Calculated properties

Task: estimate the HISS result for the Mg–Si complex (Mg_{Si}–Si_{C}) in 4H-SiC (on the quasi-cubic site of C and the quasi-cubic site of Si, net spin 1 μB at charge +3 and 2 μB at charge +2) (remark: it has rearranged away from the named sites; one charge is never the lowest (negative U)).
Answer: offset ΔQ of the potential energy curve minima for charge states +3 and +2 4.66 amu^½ Å and largest atomic displacement between the +3 and +2 charge states 0.83 Å

Task: estimate the DD-r²SCAN result for a vacancy of Zn in zinc-blende ZnS [F-43m] (net spin 1 μB at charge -1 and 0 μB at charge -2) (remark: one charge is never the lowest (negative U)).
Answer: offset ΔQ of the potential energy curve minima for charge states -1 and -2 3.11 amu^½ Å and largest atomic displacement between the -1 and -2 charge states 0.22 Å

Task: estimate the HSE06 hybrid DFT result for an O vacancy near the interface of Hf0.5Zr0.5O2/SiO2 on Si(001) (1.1 Å into the amorphous Hf0.5Zr0.5O2 from interface 2, the first interface of SiO2 with Hf0.5Zr0.5O2, at a site bonded to 1 Hf + 2 Zr) (remark: one site in one model; a metastable level; this method missed its lab check).
Answer: total mass-weighted displacement, +1/0 4.8 amu^½ Å

Q: What does HISS give for the B–vacancy complex (B_{Ga}–V_{As}) in zinc-blende GaAs (net spin 0 μB at charge +3 and 1 μB at charge +2) (remark: one charge is never the lowest (negative U))?
A: The offset ΔQ of the potential energy curve minima for charge states +3 and +2 is 4.43 amu^½ Å and the largest atomic displacement between the +3 and +2 charge states is 0.33 Å.

Q: What does r2SCAN meta-GGA give for the Zn–vacancy complex (Zn_{Al}–V_{Al}) in 2H-AlN (net spin 3 μB at charge -1 and 2 μB at charge -2) (remark: the spin is unsure; the pair isn't bound at some charges)?
A: The offset ΔQ of the potential energy curve minima for charge states -1 and -2 is 0.89 amu^½ Å and the largest atomic displacement between the -1 and -2 charge states is 0.07 Å.

Task: estimate the HSE06 hybrid DFT result for interstitial H near the SiO2/Si0.75Ge0.25(110) interface, with Si0.75Ge0.25 strained to match Si (4.3 Å into the amorphous SiO2 from interface 1, bonded to 1 Si at charge +1, bonded to 1 Si at charge -1) (remark: one site in one model; one charge is only metastable; its rebonding leaves an atom further out short of a bond; this method missed its lab check; includes rebonding).
Answer: total mass-weighted displacement, +1/0 6.2 amu^½ Å

Task: estimate the DD-r²SCAN result for an Y substitutional on Zr (Y_{Zr}) in baddeleyite (ZrO2) (net spin 2 μB at charge +1 and 1 μB at charge 0, in a metastable form at charge 0) (remark: the same atoms are lower as another defect).
Answer: offset ΔQ of the potential energy curve minima for charge states +1 and 0 4.45 amu^½ Å and largest atomic displacement between the +1 and 0 charge states 0.35 Å

Q: What does HISS give for Pt on Si's site next to interstitial C in diamond cubic Si [Fd-3m] (net spin 1 μB at charge +1 and 0 μB at charge 0, in a metastable form at charge 0) (remark: the same atoms are lower as another defect)?
A: The offset ΔQ of the potential energy curve minima for charge states +1 and 0 is 1.13 amu^½ Å and the largest atomic displacement between the +1 and 0 charge states is 0.07 Å.

Q: What does HSE06 hybrid DFT give for the Ga–H complex (Ga_{Al}–H_{i}) in alpha-Al2O3 (net spin 1 μB at charge -2 and 0 μB at charge -3, in a metastable form at charge -2) (remark: it has rearranged away from the named sites; the pair isn't bound at some charges)?
A: The offset ΔQ of the potential energy curve minima for charge states -2 and -3 is 2.04 amu^½ Å and the largest atomic displacement between the -2 and -3 charge states is 0.25 Å.

Task: estimate the r2SCAN meta-GGA result for the Y–vacancy complex (Y_{Hf}–V_{O}) in monoclinic HfO2 (on the O site with 3 Hf neighbours at a mean 2.08 Å, net spin 1 μB at charge 0 and 0 μB at charge -1).
Answer: offset ΔQ of the potential energy curve minima for charge states 0 and -1 2.61 amu^½ Å and largest atomic displacement between the 0 and -1 charge states 0.13 Å

Q: What does DD-r²SCAN give for Fe on Y's site in cubic Y2O3 [Ia-3] (on the Y site with 6 O neighbours at a mean 2.28 Å, net spin 4 μB at charge -1 and 3 μB at charge -2, in a metastable form at charge -1)?
A: The offset ΔQ of the potential energy curve minima for charge states -1 and -2 is 3.74 amu^½ Å and the largest atomic displacement between the -1 and -2 charge states is 0.40 Å.

Task: estimate the HSE06 hybrid DFT result for an Au substitutional on Si (Au_{Si}) in zinc-blende SiGe (an ordered alloy, net spin 1 μB at charge 0 and 0 μB at charge -1) (remark: the spin is unsure).
Answer: offset ΔQ of the potential energy curve minima for charge states 0 and -1 2.21 amu^½ Å and largest atomic displacement between the 0 and -1 charge states 0.09 Å